- Mo_5 cluster on the clean ZrN(100) surface, lowest-energy non-flat-lying structure: r2SCAN+rVV10 minimum Mo–Mo distance within the cluster 2.44 Å, shortest distance to a surface N atom 2.06 Å, cluster charge by Bader (QTAIM) partitioning -0.42 e, sum of the Hirshfeld spin moments of the cluster atoms 0.0 Bohr magnetons, metal–support adhesion energy of the whole cluster, with the free cluster held in its adsorbed shape (positive if bound) 11.78 eV
- gaseous InEt2(hmds), name: (bis(trimethylsilyl)amido)diethylindium (INCA-1): ωB97M-V//ωB97X-D3(BJ) N 2p character of the orbital vacated on vertical ionization 62 %, C 2p character of the orbital vacated on vertical ionization 28 %, C 2s character of the orbital vacated on vertical ionization 4 %, r_rms of the orbital vacated on vertical ionisation 2.1 Å
- gaseous InMe(CF3), name: methyl(trifluoromethyl)indium: ωB97X-D3(BJ) shortest central atom–ligand distance d(In–C) 2.175 Å, longest centre–ligand distance r_max(In–C) 2.262 Å, C–In–C valence angle 113 degrees
- dried amorphous SiO2, with strained, exposed Si and 1.4 free OH per nm², reaction O-H* + HfCl4 → O-HfCl3* + HCl (first ligand exchange), 1.45 nm² simulation cell: rev-vdW-DF2//r2SCAN+rVV10 (remark: not checked against measurements; one patch of a glass that a learned potential made) adsorption energy before reaction (negative if bound) -1.00 eV, energy of the separated products relative to the separated reactants -0.29 eV, E(adsorbed products) − E(separated reactants), before desorption -0.68 eV, ΔE_des of the gaseous product 0.39 eV
- HBr on the fluorinated (111) surface of bixbyite Y2O3 carrying 3.1 bridging F atoms per nm², associative (non-dissociative) adsorption at 0.52 nm⁻²: r2SCAN+rVV10 (remark: at best metastable, as a reacted form is lower in r2SCAN+rVV10) shortest Br(adsorbate)-Y(surface) bond length 3.35 Å, largest Δd(Br-H) on adsorption 0.009 Å
- Si–N bond cleavage by F⁻ in the silicon nitride cluster model Si(OH)3-NHSiH3 in aqueous solution, 1 further explicit water, etchant at 1 mol/L, associative path: ωB97M-V/SMD//B3LYP-D4 (remark: this method missed its lab check; with so few waters the separated reactants lie too high, so the etchant seems too reactive; ωB97M-V's Si-N barriers are far below those from measured etch rates) largest free energy barrier at 25 °C measured from the reactants or any preceding minimum 47.7 kJ/mol, log10 of the Eyring rate constant per bond (s⁻¹) at 25 °C and 1 M etchant 4.4, decimal logarithm of the second-order Eyring rate coefficient per bond in dm³ mol⁻¹ s⁻¹ at 25 °C and infinite dilution 6.9
- Cu(111) (clean surface), reaction [C8H17S]* + Ru(EtCp)2 → EtCp* + [C8H17S]Ru(EtCp) (Ru(EtCp)2 = bis(ethylcyclopentadienyl)ruthenium) at a full inhibitor layer of 1-octanethiol (bound by OctSH → C8H17S* + ½ H2; 6.1 per nm²), less one molecule per cell,, 1.48 nm² periodic slab model: optB88-vdW//r2SCAN+rVV10 (remark: not checked against measurements) reaction energy between isolated reactants and isolated products 3.53 eV
- BCl3 on clean Ru(0001), coverage 0.99 per nm², reacted: split into BCl2 (on Ru) and Cl (on Ru), 1 B-Cl bond opened: rev-vdW-DF2 (remark: the same calculation in r2SCAN+rVV10 missed its lab check; other products may be lower) energy of reactive adsorption from the gas phase, negative for exothermic adsorption -2.59 eV
- product complex of the gas-phase ligand exchange Ir(acac)(CO)2 + Zn(C2H5)2 → Ir(C2H5)(CO)2 + Zn(C2H5)(acac), singlet; acac: acetylacetonate: ωB97X-D3(BJ) Ir–O distance (bond broken in the reaction) 2.13 Å, Mayer bond order (MBO) of the Ir–O bond cleaved during the reaction 0.19, Zn–C distance (bond broken in the reaction) 2.91 Å, Mayer bond order (MBO) of the Zn–C bond cleaved during the reaction 0.09, r(Ir–C) for the bond made in the reaction 2.13 Å, MBO(Ir–C) for the bond formed during the reaction 0.82
- the product complex of the gas-phase reaction Si(OCH3)3(CH2CH2CH3) + Si(OH)2(OSiH3)2 → Si(OCH3)2(CH2CH2CH3)(OSi(OH)(OSiH3)2) + CH3OH, singlet; second reactant: a molecular model of a geminal silanol; surface modeled: silica: ωB97X-D3(BJ) Si–O distance (bond broken in the reaction) 3.51 Å, Mayer bond order (MBO) of the Si–O bond cleaved during the reaction 0.00, H–O distance (bond broken in the reaction) 3.29 Å, Mayer bond order (MBO) of the H–O bond cleaved during the reaction 0.00, r(Si–O) for the bond made in the reaction 1.63 Å, MBO(Si–O) for the bond formed during the reaction 1.13
- Mo(110) (clean surface), reaction GaMe3 → C3H8Ga* + H* (by C-H scission; GaMe3 = trimethylgallium) at a full inhibitor layer of aniline (bound by aniline → C6H6N* + ½ H2; 2.6 per nm²), 1.54 nm² slab cell, gas phase at 10 Pa: transition-state theory on r2SCAN+rVV10 (remark: not checked against measurements; the inhibitors move aside, over an unknown barrier; with estimated vibrations) log10 of the pre-exponential factor for the reaction from the adsorbed state in s⁻¹ at 250 °C 10.9, log10 of the rate constant from the adsorbed state in s⁻¹ at 250 °C -7.5
- gaseous MoCl2Br2, name: dibromodichloromolybdenum: ωB97M-V//ωB97X-D3(BJ) Mo 4d character of the orbital vacated on vertical ionization 58 %, Br 4p character of the orbital vacated on vertical ionization 21 %, Cl 3p character of the orbital vacated on vertical ionization 18 %, r_rms of the orbital vacated on vertical ionisation 1.8 Å
- a-InGaZnO4 (cooling rate 3 K/ps), Zn atom (bonded to 4 O; 3.83 Å from the defect) at an O vacancy holding one H (charge -1; as H on metal; the missing O was bonded to 2 Ga and 1 Zn; nearest metals Ga at 1.6 Å, Zn at 1.7 Å, Ga at 2.1 Å, Ga at 3.1 Å and Zn at 3.5 Å): r²SCAN (remark: such values missed their lab check; a learned potential made the glass; it may ionize in a larger cell; metals trap two of the electrons, and in HSE06 such forms are almost never as stable as charge +1) ⁶⁷Zn quadrupole coupling constant (C_Q) 35.9 MHz, asymmetry parameter η of the electric field gradient tensor 0.51
- non-crystalline Ga-Zn oxide of metal composition Ga:Zn = 2:1, O atom (bonded to 2 Ga and 1 Zn; 3.09 Å from the defect) at an O vacancy holding one H (charge +1; as H on metal; the missing O was bonded to 2 Ga and 2 Zn; nearest metals Ga at 1.8 Å, Zn at 2.1 Å, Ga at 2.4 Å, Zn at 2.6 Å and Ga at 3.4 Å): HSE06 on r2SCAN geometries (remark: such values missed their lab check; a learned potential made the glass) C_Q (e²qQ/h) of ¹⁷O 5.55 MHz
- molybdenum phosphide (space group P-6m2, No. 187), cleavage fracture on (0001) planes, WC-type lattice, fracture surfaces ending in P and Mo respectively, their top layers 1.59 Å apart in the bulk: r²SCAN rigid decohesion energy at an opening of 1.05 Å 3.885 J m⁻², rigid decohesion energy at an opening of 1.4 Å 4.699 J m⁻², rigid decohesion energy at an opening of 1.9 Å 5.406 J m⁻², rigid decohesion energy at an opening of 2.6 Å 5.963 J m⁻², rigid decohesion energy at an opening of 3.6 Å 6.275 J m⁻², unrelaxed cleavage energy at full separation 6.404 J m⁻²
- BSG oxide with a 4:15 B-to-Si atomic ratio (simulation cell Si30B8O72), reaction B-O + NH3 → B-NH2 + H-O of one molecule with one B-O bond, avg. over 3 typical bond sites: PBE0-D3(BJ) on r2SCAN+rVV10 geometries (remark: the same calculation in r2SCAN+rVV10 missed its lab check on reaction energies; the glass is a bond-switching model) reaction energy ΔE referenced to the isolated molecule and the bare glass, negative if favorable 0.24 eV